1. SrSbO3 [C2/m, no. 12]: GGA-PBEsol bulk modulus K 137 GPa
2. Ti2Tl3 [Fdd2]: MGGAC DOS near EF (about ±0.2 eV) 0.642 states/eV per atom
3. AuAsS [Pca21], +1.5% biaxial strain in the (001) plane: HSE06+D3 calculated bandgap energy 1.01 eV
4. Sc2Co3In [P63/mmc]: r²SCAN net magnetic moment μ 0.65 μ_B/atom
5. InAl5NAs5 [P3m1, no. 156]: GFN1-xTB (tight binding) (remark: without LO-TO splitting) highest optical phonon frequency at Γ 477 cm-1
6. Li2SrGeS3Se [Cm, no. 8]: SCAN (remark: doubtful: it includes the strain energy of another functional's geometry) E_form -1.42 eV atom⁻¹
7. CsRb2RhO4 [I-4m2, no. 119]: SevenNet-0 (machine-learned potential) polycrystalline shear modulus in the Voigt-Reuss-Hill approximation 11.09 GPa, E_VRH 29.30 GPa, elastic constant C11 56.26 GPa, elastic constant C12 27.80 GPa, elastic constant C13 15.31 GPa, elastic constant C33 32.05 GPa
8. In2O3 [Cmcm, no. 63]: GGA-PBEsol electron effective mass 0.11 m0 [measured: In2O3 (Ia-3): electron mass = 0.3 m_e (crystalline)]